Formula; Space group; Case; Method; Volume per atom [Å³ per atom]
Fe5Mn; P-3m1, #164; under biaxial strain of -0.75% in the (0001) plane; DFT (PBEsol); 10.6